DFT results

DFT-r2SCAN predicts that a defect pair of a manganese atom occupying a gallium lattice site and a fluorine atom occupying a nitrogen lattice site in wurtzite GaN (Cs-symmetric defect, net charge +1) has an average distance between the defect F atom and 3 neighboring Ga atoms of 2.149 Å and a total spin magnetic moment of 5 Bohr magnetons.